Computed values

* amorphous In-Ga-Zn oxide (In:Ga:Zn = 1:3:2), Zn atom (bonded to 4 O at 1.94 to 2.04 Å), defect-free, quenched sample 2: HSE06 on r²SCAN geometries (remark: such values missed their lab check; a learned potential made the glass) C_Q (e²qQ/h) of ⁶⁷Zn 16.1 MHz
* monoclinic zirconium oxide in P21/c, No. 14, lanthanum atom occupying a zirconium lattice site, charge +2, spin 3/2, about C1 symmetry, nucleus: Zr with 7 O at 2.03 to 2.33 Å, 5.72 Å from the atom with the most spin: r²SCAN on HSE06 geometries (remark: a lower, rearranged state exists) ⁹¹Zr quadrupole coupling constant CQ 24.8 MHz, site spin magnetisation (Voronoi-cell integration) 0.005 electrons
* amorphous InGaZnO4 (cooled at 270 K/ps), Zn atom (bonded to 5 O; 3.39 Å from the defect) at an O vacancy holding one H (charge +1; as H on metal; the missing O was bonded to 2 In, 1 Ga and 1 Zn; nearest metals Ga at 1.8 Å, Zn at 2.2 Å, In at 2.6 Å, In at 2.8 Å and Ga at 3.3 Å): LAK on r²SCAN geometries (remark: such values missed their lab check; a learned potential made the glass) C_Q (e²qQ/h) of ⁶⁷Zn 13.2 MHz
* interstitial H in amorphous In-Ga-Zn oxide (In:Ga:Zn = 2:2:1), mean over 4 sites with 2 In + 1 Zn around the hydroxyl's O, Fermi level at the conduction band minimum, against ½H2: hybrid DFT (HSE06) (remark: a learned potential made the glass; not checked against measurements) defect formation energy E^f[X^q] for q = +1 -0.93 eV
* isolated Ni atom on free-standing monolayer 1H-MoS2 containing a tilt grain boundary of misorientation angle 21.8° made of 5- and 7-membered rings with Mo-Mo homoelemental bonds, where it lands: r²SCAN+rVV10 (remark: this method missed its lab check) magnitude of z relative to the sheet midplane 1.09 Å
* aqueous cleavage of the Si-O bond of Si(OH)2-O in the ring Si(OH)2O(Si(OH)2O)2 (a cluster model of strained SiO2) by HF with H3O⁺, 3 further explicit waters, etchant at 1 mol/L, its parts already together, associative path: r²SCAN-D4/SMD//B3LYP-D4 (remark: this method missed its lab check) Gibbs free energy of activation ΔG‡ at 25 °C for the greatest climb from the reactants or any previously reached minimum 45.0 kJ mol⁻¹, decadic logarithm of the Eyring–Polanyi rate per bond in s⁻¹ at 25 °C with the pre-formed etchant complex at 1 mol dm⁻³ 4.9
* transition state for the gas-phase protolysis reaction MoF6 + CH3OH → Mo(CH3O)F5 + HF, singlet path: ωB97X-D3(BJ) absolute value of the imaginary frequency 424 cm^-1, Σq_Hirshfeld (atoms of reactant 1) -0.08 e
* the gas-phase reaction Ru(acac)3 + H2O → Ru(OH)(acac)2 + Hacac, acac: acetylacetonato: transition-state theory on PBE0-D3(BJ) (remark: not checked against measurements; the saddle lies below the separated products; the barrier from the reactants' complex may be much higher) log10 of the pseudo-first-order rate constant in s⁻¹ at 100 Pa of co-reactant and 200 °C -7.5, log10 of the pseudo-first-order rate constant in s⁻¹ at 100 Pa of co-reactant and 300 °C -5.8, log10 of the pseudo-first-order rate constant in s⁻¹ at 100 Pa of co-reactant and 400 °C -4.5
* single Cu adatom on the Mo_0.75Ti_0.25 top layer of Mo(110): r²SCAN+rVV10 (remark: the added element's arrangement is assumed) shortest distance to an Mo atom at the transition state of the lowest-barrier hop 2.44 Å, height above the topmost atom of the clean surface at the saddle point of the lowest-barrier hop 1.96 Å, Bader charge in the transition state (TS) of the easiest hop -0.34 e, Hirshfeld spin moment (absolute value) of the diffusing adatom at the top of the lowest hopping barrier 0.00 μ_B
* amorphous WO3 with 4.1 × 10¹⁴ OH/cm² (model of W native oxide), reaction O-H* + Ru(EtCp)2 → O-Ru(EtCp)* + EtCpH (Ru(EtCp)2 = bis(ethylcyclopentadienyl)ruthenium) at a full inhibitor layer of acetic acid (bound by AcOH + OH* → C2H3O2* + H2O; 3.4 per nm²), less one molecule per cell,, 1.46 nm² cell: HSE06-D3(BJ)//r²SCAN+rVV10 (remark: not checked against measurements; from a constrained structure, not a true saddle; its electronic state is in doubt; one patch of a glass that a learned potential made) activation barrier relative to the adsorbed state 1.70 eV
* gas-phase ion-pair formation e⁻ + ZnEt(OSiMe3) → Zn(OSiMe3)⁻ + C2H5⁺ + e⁻: B2GP-PLYP-D3(BJ)//ωB97X-D3(BJ) (remark: not checked against measurements) 0 K thermochemical limit for the reaction 9.14 eV
* t-tellurium, carbon at an interstitial site, with the pure elements as reservoirs: rev-vdW-DF2 with HSE06 band edges (remark: an unsure finite-size correction; a lower state may be missing; not checked against measurements) formation energy (EF = Eg/2) 4.18 eV, preferred defect charge q with the electron chemical potential at mid-gap 0.00 e
* HF2⁻-mediated Ge–Si bond scission in the SiGe model cluster GeH2(SiH3)-SiH3 in water, 3 further explicit waters, etchant at 1 mol/L, direct path with no adduct: ωB97M-V/SMD//B3LYP-D4 (remark: this method missed its lab check) Eel(reactant complex) − Eel(separated reactants) -20.6 kJ mol⁻¹, electronic energy of the transition state relative to the separated reactants (Ge-F forms, Ge-Si breaks and H transfer) 115.1 kJ/mol, E_elec(PC) rel. to isolated reactants -32.6 kJ mol⁻¹
* monoclinic hafnium dioxide in P21/c, No. 14, oxygen interstitial, charge -2, C1 symmetry: PBEsol at r²SCAN's lattice average O–Hf bond length over 2 bonds to the defect O 2.091 Å
* AlH2(CH2CHCH2) adsorbed on Al/Rh-terminated RhAl(110): r²SCAN+rVV10//rev-vdW-DF2 (remark: the same calculation in rev-vdW-DF2 missed its lab check) adsorption energy (negative values indicate binding) -3.65 eV, formation energy, ΔE_form, using solid Al, CH4 gas and H2 gas as references 0.85 eV
* gaseous RhCl3: r²SCAN-D4//ωB97X-D3(BJ) (remark: a ground state's spin is unsure) ΔE(singlet → triplet) -22.6 kJ mol⁻¹, energy of the quintet relative to the singlet -10.9 kJ/mol
* CH3Cl on the Si-terminated (111) surface of CoSi2: rev-vdW-DF2 ΔZPE_ads 0.02 eV, adsorbate net charge from Bader charge analysis 0.02 e, Δφ on adsorption at 1.12 nm² per adsorbate -0.41 eV, highest unscaled harmonic adsorbate frequency ω_max 3084 cm^-1
* MoO(NH3)Cl2* → MoO(NH3)Cl* + Cl* on the Mo/N-terminated β-Mo2N(001) surface: optB88-vdW//rev-vdW-DF2 (remark: the same calculation in rev-vdW-DF2 missed its lab check) energy barrier for the surface reaction from the adsorbed initial state 0.01 eV
* the gas-phase reaction Cu(hfac)(C2Me2) → Cu(hfac) + butyne, C2Me2: 2-butyne, butyne: 2-butyne, hfac: hexafluoroacetylacetonato: PBE0-D3(BJ) (remark: this method missed its lab check) bond dissociation enthalpy, ΔH_298 172.8 kJ mol⁻¹, reaction entropy at a temperature of 298 K and a pressure of 1 bar 165 J/(mol K)
* aqueous conversion of [Cu(C6H4NO2)(H2O)4]⁺ (octahedral, doublet, ligand bound by 1 carboxyl O and 1 ring N) to [Cu(C6H4NO2)(H2O)3]⁺ (square pyramidal, doublet, ligand bound by 1 carboxyl O and 1 ring N), balanced by liquid water; ligand, in any protonation state: picolinate: PBE0-D3(BJ)/SMD//B3LYP-D4 with no outer waters (remark: not checked against measurements) ΔG⦵ at 25 °C -5.2 kJ mol⁻¹
* gas-phase elimination of atomic hydrogen from SnH3Br⁺ yielding SnH2Br⁺: ωB97M-V//ωB97X-D3(BJ) (remark: not checked against measurements) dissociation energy at 0 K 0.87 eV
* interstitial O atom in the vicinity of the a-Al2O3/a-InGa3Zn2O8 interface, 1.6 Å into the amorphous InGa3Zn2O8 from interface 2, bonded to 1 O at charge +2, bonded to 2 Ga + 1 Zn at charge -2: DFT (r2SCAN) (remark: one site in one model; a metastable level in HSE06; the glass itself may hold the carrier; includes a wider rearrangement of the stack; the same calculation in HSE06 missed its lab check) (0/-1) charge transition level above the VBM of amorphous InGa3Zn2O8 1.17 eV, (-1/-2) charge transition level above the VBM of amorphous InGa3Zn2O8 0.53 eV
* the reaction SiH3OC(CH3)(CHC(CH3)(O))* → acac* + SiH3* on Ir(211), acac: acetylacetonate: optB88-vdW//rev-vdW-DF2 (remark: the same calculation in rev-vdW-DF2 missed its lab check; a lower, chelated state may have been missed; the path may rise further; the barrier may be far too high, as the path may not begin at the reactant's lowest pose; it probably has a faster way to split; only an estimate, as no saddle converged; a reactant or product has no intact minimum; further bonds break past the saddle) energy barrier for the surface reaction from the adsorbed initial state 0.31 eV
* polar orthorhombic (Pca21) Hf0.5Zr0.5O2 with Ba on 3.12% of the cation sites and compensating vacancies on 1.56% of the O sites, (111) film at +2% biaxial strain, one quasi-random Zr16Hf15BaO63 cell, single domain, axis 1 the long one and 3 along the polarization as counted from fluorite: DFT (PBEsol) (remark: not checked against measurements) effective d33 of a film clamped by its substrate, along the film normal -1.53 pm/V
* isolated Na atom on suspended defect-free single-layer 2H-MoS2, strained 4% biaxially in tension, where it lands: r²SCAN+rVV10 (remark: this method missed its lab check) magnitude of z relative to the sheet midplane 3.51 Å
* AlN(10-10), with one NH2 on each top Al and one H on each top N, band of the bend of NH bonded to three Al (the lower in wavenumber of 2 such; one mode per cell) at the reacting site before the step N-H* + Hf(NEtMe)4 → N-Hf(NEtMe)3* + HNEtMe, 0.9 nm² cell: r²SCAN+rVV10 harmonic frequency 953 cm^-1, harmonic wavenumber after deuteration (H → D) 769 cm^-1
* Re(0001) whose terrace holds 1.0 Cl atoms per nm², etch step *ReCl4 + *Cl → ReCl5(g) (the Re is an adatom, and takes Cl from the terrace), 1.05 nm² cell: RPBE//r²SCAN+rVV10 (remark: not checked against measurements; the open-shell product is less sure) net reaction energy after product desorption 3.54 eV
* parallel bilayer of SnS2 on GaS midway between AbbA BcA and AbbA CaB stacking, sites lettered from the bottom, anions in capitals, strained to a common lattice: HSE06-D3(BJ) on r²SCAN+rVV10 geometries (remark: not checked against measurements) change in electrostatic potential from the bottom vacuum to the top vacuum -5.8 mV
* gas-phase reaction between MoOF4 and H2 yielding the addition product MoH(OH)F4: CCSD(T)//ωB97X-D3(BJ) (remark: not checked against measurements) heat of reaction ΔH at 298 K 136.8 kJ mol⁻¹
* amorphous In-Ga-Zn oxide (In:Ga:Zn = 5:1:3), 24 Zn atoms, defect-free, quenched sample 4: r²SCAN with semicore states (remark: such values missed their lab check; a learned potential made the glass) all-site mean magnitude of C_Q (eQV_zz/h) for ⁶⁷Zn 22.6 MHz, ⁶⁷Zn QCC C_Q (mean magnitude over the 21 atoms with oxygen coordination number 4) 22.4 MHz, ⁶⁷Zn QCC C_Q (mean magnitude over the 3 atoms with oxygen coordination number 5) 23.9 MHz
* scandium trialuminide (Al3Sc) in Pm-3m, No. 221, unsupported (111) film with a thickness of 0.71 nm, made, 3 atomic layers, with 3.5 Cl atoms/nm² adsorbed in an ordered layer on the top face: RPBE on rescaled r²SCAN geometries (remark: not checked against measurements) adsorption energy per Cl atom relative to ½ Cl2 (negative = bound, no ZPE) -2.27 eV
* wurtzite AlN containing 8.33 at.% boron relative to total cations, (0001) film at -3% biaxial strain, one quasi-random Al44B4N48 cell: DFT (PBEsol) (remark: not checked against measurements) a-axis lattice constant 2.977 Å, c 4.999 Å